DFT results

HSE06 on r²SCAN geometries run on a-In-Ga-O (cation ratio In:Ga = 2:1), O atom (neighbours Ga at 1.84 Å (which has 5 O), In at 2.08 Å (6 O), In at 2.25 Å (6 O); 2.83 Å from the defect) at interstitial H (charge 0; as H on metal; nearest metals In at 2.1 Å, Ga at 2.7 Å, In at 2.8 Å, In at 3.2 Å and Ga at 3.2 Å) (remark: a learned potential made the glass; the structure isn't a minimum in HSE06; this form is never the stable one in HSE06) finished: isotropic ¹⁷O hyperfine coupling = -11.1 MHz, principal ¹⁷O hyperfine value (smallest in size) = -4.4 MHz, principal ¹⁷O hyperfine value (middle in size) = -4.5 MHz, principal ¹⁷O hyperfine value (largest in size) = -24.3 MHz
HSE06 run on bromellite (BeO), N_O (remark: not checked against measurements) finished: emission width at 300 K (electron capture at charge 0) = 1.01 eV
r²SCAN molecular dynamics run on SiGe [F-43m], Ge primary knock-on atom (PKA), one simulation of a primary knock-on atom with 4 bonds to silicon, 0 K cell of 144 atoms, launched with 13.1 eV roughly 3° off [111] and 68° from head-on toward a bonded neighbor, launch line passing 2.1 Å from the silicon atom 4.1 Å ahead finished: potential energy over the perfect crystal's (at 60.86 fs) = 8.33 eV, potential energy over the perfect crystal's (at 89.85 fs) = 9.57 eV, potential energy over the perfect crystal's (at 134.48 fs) = 10.16 eV, potential energy over the perfect crystal's (at 199.07 fs) = 8.82 eV, potential energy over the perfect crystal's (at 298.43 fs) = 9.84 eV, potential energy over the perfect crystal's (at 442.51 fs) = 9.21 eV
rev-vdW-DF2 run on CH₃CHCH₂* dissociation to CH₃CHCH* + H* on the CoAl(110) surface exposing both Al and Co (remark: this method missed its lab check) finished: activation barrier from the adsorbed reactant = 0.27 eV, energy of the transition state relative to the gas-phase reactant = -1.12 eV